DFT results

DFT-LDA gives S incorporated on the Te sublattice (next to 3 La, 1 Sc and 2 Y) in La₃Y₂ScTe₆ (#2) (substitution level 1/18) (remark: doubtful: it includes the strain energy of another functional's geometry) a substitution energy E_sub of -1.49 eV.

r2SCAN meta-GGA gives Y2Ni3Cu (P63/mmc) a volume of 15.5 Å³/atom.

HISS gives a (101) slab of PtCu₆ (#139) (8.0 Å slab) (remark: doubtful: it includes the strain energy of another functional's geometry) a surface energy per unit area of 1.66 J m⁻².

HSE06 hybrid DFT gives S incorporated on the Cl sublattice (2-fold site) in K₂NaIrCl₆ (#87) (substitution level 1/18) (remark: doubtful: it includes the strain energy of another functional's geometry) a substitution energy E_sub of 2.21 eV.

r2SCAN meta-GGA predicts that Nb incorporated on the Pt sublattice in L12 Fe₃Pt (substitution level 1/8) has a substitution energy E_sub of 2.09 eV.

r2SCAN-L predicts that the (100) surface of MgZr2In (I4/mmm) (10.9 Å film) has a DOS near E_F (about ±0.2 eV) of 1.160 states/eV per atom.

r2SCAN meta-GGA gives a (100)-cut slab of LaPdSb₂ (~9 Å thick, outermost Sb replaced by Sn) a work function of 3.65 eV.

HSE06 hybrid DFT predicts that a (001) slab of ordered Si₀.₅Sn₀.₅ (#58) (10.6 Å film with H-terminated surfaces) has a z_max − z_min of the non-H nuclei in the slab of 8.444 angstrom and a d_min (non-H atoms only) of 2.336 angstrom.

OFR2 predicts that Sc substituting for Mo in MoN (P3m1) (1 in 18) has a DOS near E_F (about ±0.4 eV) of 0.529 states/eV per atom.

r2SCAN meta-GGA gives O incorporated on the N sublattice in Hf₂GeN (#194) (substitution level 1/8) a DOS near E_F (about ±0.4 eV) of 0.391 states/eV per atom.

DFT (PBEsol) predicts that a (101) slab of ordered Ba₂As₀.₅P₀.₅ (#123) (13.2 Å slab) has a DOS near E_F (about ±0.2 eV) of 0.885 states/eV per atom.

BEEF-vdW predicts that MoRhP (#62) has a DOS near E_F (about ±0.4 eV) of 0.490 states/eV per atom.

rVV10 predicts that Ti₃MoS₄Se₂Te₂ (#8) has a net magnetization of 0.15 μ_B/atom.

r2SCAN meta-GGA gives Au incorporated on the Cu sublattice (4-fold site) in Ba₂MgCu₃Sb₄ (#21) (substitution level 1/9) a DOS near E_F (about ±0.4 eV) of 0.144 states/eV per atom.

r2SCAN meta-GGA gives a (100) slab of CaMnOS (#36) (9.4 Å slab) (remark: not the ground state) a largest on-site spin moment of 4.085 μB.

r2SCAN meta-GGA predicts that As incorporated on the Sb sublattice in NiSbS (#198) (substitution level 1/8) has a DOS near E_F (about ±0.4 eV) of 0.458 states/eV per atom.